When the first transition structure for aqueous F⁻ scission of the Si-Si bond of the silicon cluster model Si(SiH3)(OH)2-SiH3 (4 further explicit waters, etchant at 1 mol/L, associative path; at this point: Si-F forms) is calculated with ωB97M-V/SMD//B3LYP-D4, the Si-Si Wiberg bond order (bond to the leaving group) is 0.91, the intrinsic atomic orbital charge on the central Si is 1.08 e, the intrinsic atomic orbital charge on the leaving Si is 0.31 e and the Si-F Wiberg bond order (forming bond) is 0.12.
When the recoil ejection of Zn from the surface of initially bare wurtzite ZnO(10-10), then modified (O replaced by 2 Cl: 1.5 per nm²) (kick along the outward normal to the Zn atom, which has 2 Zn-O and 2 Zn-Cl bonds to the surface and lies 2.85 Å below the highest atom, 1.34 nm² cell at 0 K) is calculated with r2SCAN, the mean length of its Zn-O bonds to the surface (before the kick) is 1.94 Å, the mean length of its Zn-Cl bonds to the surface (before the kick) is 2.31 Å, the Bader charge of the kicked Zn (before the kick) is 1.21 e, the mean Bader charge of the Cl bonded to it (before the kick) is -0.61 e and the mean Bader charge of the O bonded to it (before the kick) is -1.27 e.